HfZrO4 [Pc], Ga on Hf's site, net spin 1 μB at charge 0 and 0 μB at charge -1 by DFT-HSE06 (remark: the same atoms are lower as another defect; the host also self-traps holes; such energies were too low in their lab check) => Franck-Condon photoionization energy for hole release from charge 0 2.27 eV
amorphous phase of In-Ga-Zn-O with 1:1:4 cation stoichiometry, H atom (neighbours Zn at 1.64 Å (which has 3 O), Zn at 1.78 Å (4 O); nearest O at 2.49 and 2.57 Å) at interstitial H (charge -1; as H on metal; nearest metals Zn at 1.6 Å, Zn at 1.8 Å, In at 2.9 Å, Zn at 3.0 Å and In at 3.3 Å) by LAK on r2SCAN geometries (remark: such values missed their lab check, which had only other elements; a learned potential made the glass; usually not the lowest form at this charge) => ²H quadrupole coupling constant C_Q 0.062 MHz, η_Q 0.38
insertion channel of the gas-phase SiH2 + SiH3CH3 reaction leading to CH3SiH2SiH3 by ωB97M-V//ωB97X-D3(BJ) => heat of reaction ΔH at 298 K -216.4 kJ/mol, molar Gibbs energy change on reaction at 100 °C and a pressure of 1 bar -164.9 kJ/mol, molar Gibbs energy change on reaction at 200 °C and a pressure of 1 bar -151.0 kJ/mol, molar Gibbs energy change on reaction at 300 °C and a pressure of 1 bar -137.2 kJ/mol, molar Gibbs energy change on reaction at 400 °C and a pressure of 1 bar -123.6 kJ/mol
zinc blende SiGe [F-43m, cubic], selenium atom occupying a silicon lattice site, an ordered alloy, in its lowest form at each charge by DFT-r2SCAN (remark: not checked against measurements) => elastic dipole P at charge +1, Fermi level at the valence band maximum, with P_ij = P δ_ij (positive for expansion of the host) 5.2 eV
dissociation of adsorbed NH into adsorbed H and N on NH-covered Ru(0001) (precoverage 9.8 nm⁻²), 1.02 nm² cell by optB88-vdW//rev-vdW-DF2 (remark: the same calculation in rev-vdW-DF2 missed its lab check on clean surfaces' barriers; the layer rearranges into a higher form than its reference, and a lower one may exist) => forward barrier E_a,fwd, referenced to the adsorbed reactant 1.19 eV, reverse activation barrier from the separately adsorbed products 0.78 eV, change in transition-state energy from the clean surface, with both energies relative to the gas 1.21 eV
Mn substituting for Al at the Σ5 (310)[001] symmetric tilt grain boundary in CsCl-type IrAl, one solute atom per 0.85 nm² by RPBE (remark: not checked against measurements) => change in Griffith work of interfacial separation per solute atom (Rice-Wang, negative if embrittling), solute at the energetically preferred site on either fracture surface 0.22 eV
gas-phase reaction e + MoCl5(NCO) → NCO⁺ + MoCl5 + 2e by ωB97M-V//ωB97X-D3(BJ) (remark: not checked against measurements; far from the other functionals) => thermochemical threshold E_th(0 K) 12.93 eV
wurtzite Al0.75Sc0.25N with Ga on 25% of the cation sites, stress-free, one quasi-random Al24Sc12Ga12N48 cell, uniform polarization reversal through the layered hexagonal structure by r2SCAN+rVV10 (remark: this method missed its lab check; real films switch at far lower fields) => intrinsic E_c from the steepest slope of the path (forward) 22.2 MV/cm, intrinsic coercive field for backward switching, from the steepest slope of the energy path 22.0 MV/cm
SiH2(SiH3)-SiH3 + OH⁻ + N(CH3)4⁺ (aqueous Si–Si cleavage, Si cluster model), 3 further explicit waters, etchant at 1 mol/L, its parts already together, associative path by PBE0-D3(BJ)/SMD//B3LYP-D4 (remark: this method missed its lab check; no saddle was found, so a constrained structure stands in for it) => Gibbs energy change from the separated reactants to transition state 2 (Si–Si bond scission) at 25 °C 59.7 kJ/mol
Sc-doped wurtzite GaN with Sc on 25% of cation sites, (0001) film at 0% biaxial strain, one quasi-random Ga36Sc12N48 cell, lowest unconstrained path found for polarization reversal in 48 formula units by r2SCAN+rVV10 => transition-state volume per cation 24.34 Å³, ratio of lattice constants c/a at the transition state 1.612, theoretical E_gap (at the transition state) 2.6 eV
HF2⁻-induced splitting of the Si–O bond in the borosilicate glass model Si(OH)3-OB(OH)2 under aqueous conditions, 3 further explicit waters, etchant at 1 mol/L, an alternative to the lowest path found, associative path by ωB97M-V/C-PCM//B3LYP-D4 (remark: this method missed its lab check) => ΔG‡ at 25 °C (maximum rise in G from the reactants or any prior minimum) 38.2 kJ/mol
Mo3Si (trimolybdenum silicide) [Pm-3n, cubic], vacant molybdenum site by RPBE + dilute-defect thermodynamics (remark: the same calculation in r2SCAN missed its lab check on diffusion in compounds) => effective formation energy at 300 °C in the stoichiometric crystal 1.84 eV, effective formation energy at 300 °C with 0.2 at.% excess Mo 2.27 eV, effective formation energy at 300 °C with 0.2 at.% excess Si 1.41 eV
anatase titania [I41/amd, tetragonal], manganese atom occupying a titanium lattice site, with the pure elements as reservoirs by rev-vdW-DF2 with HSE06 band edges (remark: not checked against measurements) => formation energy (E_F = E_g/2) 4.33 eV, defect charge state q (E_F at midgap) 0.00 e
pristine (001) facet of C54-type TiSi2, C atom (bonded to 2 O and C, and to Si of the surface) of intact adsorbed EtCOOH, coverage 0.64 per nm² by r2SCAN+rVV10 (remark: the thin slab distorts; the surface is metastable, as it has a lower form; a bond of the surface opens) => smallest bonded C–O distance 1.42 Å, longest C–O bond length 1.48 Å, bond length d(C-C) 1.52 Å, C–Si bond length to the surface 1.99 Å, vertical distance above the highest heavy atom of the adsorbate-free surface 1.8 Å
low quartz (silicon dioxide), hydrogen interstitial defect, charge 0, spin 1/2, about C2 symmetry, nucleus: Si with 4 O at 1.61 Å, 2.81 Å from the atom with the most spin, mean of 2 alike by DFT-HSE06 (remark: this charge is never the stable one) => atomic spin population (Voronoi partitioning) -0.001 electrons
gas-phase reaction Zr(NCO)4 → Zr(NCO)3 + NCO by a collision-limit estimate on r2SCAN-D4//PBE0-D3(BJ) (remark: not checked against measurements) => upper limit of log10 k∞ (k∞ in s⁻¹) at 200 °C -34.7, upper limit of log10 k∞ (k∞ in s⁻¹) at 300 °C -25.3, upper limit of log10 k∞ (k∞ in s⁻¹) at 400 °C -18.6
C [Fd-3m], Mg on C's site, charge -2, no free-carrier scattering, 1e20 defects/cm³ by PBEsol (partly with r2SCAN force constants) + T-matrix and Boltzmann transport (remark: the same calculation in r2SCAN missed its lab check on dopants that give free carriers; from a small supercell, whose images affect the defect strongly) => κ_L at 200 K 1310 W/mK, κ_L at 400 K 520 W/mK, κ_L at 600 K 421 W/mK
gaseous IrClBr3, name: tribromochloroiridium by CCSD(T)//ωB97X-D3(BJ) (remark: not checked against measurements; a ground state's spin is unsure) => ionization energy without geometry relaxation 9.10 eV, IP_ad 8.84 eV, vertical first electron affinity 3.55 eV, adiabatic electron affinity 4.51 eV
V_O near an interface of Hf0.5Zr0.5O2/SiO2/Si(001), 2.6 Å into the amorphous SiO2 from interface 3, the second interface of SiO2 with Hf0.5Zr0.5O2, at a site bonded to 1 Hf + 1 Si by DFT-HSE06 (remark: one site in one model; shallow levels aren't counted) => stable defect charge at E_F − E_V = 0, with E_V that of Si 2 e, most stable charge state for a Fermi level at the Si conduction-band edge 0.00 e
initially unpassivated molybdenum (110) surface with chlorine adsorbed to an areal density of 14.3 atoms/nm², reaction Cl(g) → Cl(surface), 0.84 nm² cell by r2SCAN+rVV10 (remark: this method missed its lab check; a rebuilt layer, which a real surface needn't reach) => average ΔE of reaction over the coverage range from zero to the present coverage -3.62 eV
protonolysis reaction BCl3(g) + CH3CH(CH3)OH(g) → BCl2OCH(CH3)2(g) + HCl(g) by transition-state theory with Eckart tunneling on PBE0-D3(BJ)//ωB97X-D3(BJ) (remark: the same calculation in ωB97M-V missed its lab check on rates) => log10 of the high-pressure-limit rate constant (cm³ molecule⁻¹ s⁻¹) at 100 °C -16.2, log10 of the high-pressure-limit rate constant (cm³ molecule⁻¹ s⁻¹) at 200 °C -15.9, log10 of the high-pressure-limit rate constant (cm³ molecule⁻¹ s⁻¹) at 300 °C -15.7, log10 of the high-pressure-limit rate constant (cm³ molecule⁻¹ s⁻¹) at 400 °C -15.5
interstitial H in non-crystalline Ga-Zn oxide of metal ratio Ga:Zn = 1:1, mean over sites by DFT-HSE06 (remark: a learned potential made the glass; not checked against measurements; in r2SCAN it would probably ionise first at some sites) => ΔE‡ of the lowest-barrier H hop among metals, defect charge -1 0.80 eV
gas-phase dissociative electron attachment e⁻ + As(OEt)2 → As(OEt) + OEt⁻ by r2SCAN-D4//ωB97X-D3(BJ) (remark: not checked against measurements) => thermochemical threshold E_th(0 K) 1.35 eV
Ni at the Mo(110)/α-quartz SiO2(0001) coincidence interface with O-terminated SiO2, one solute atom per 1.19 nm², matched at 17:6 surface cells, rotated by 4.7°, SiO2 strained by -0.9% and -4.3% by RPBE (remark: the same calculation in r2SCAN missed its lab check; an idealized interface, with no sites tried inside the SiO2; the partner has distorted; the conductor would break within itself first; the fracture surfaces are metastable; the bare oxygen-rich face may have a lower form) => solute-induced change in the work of separation per solute atom in the Rice-Wang model, solute on the Mo side after fracture (negative = embrittling) -0.97 eV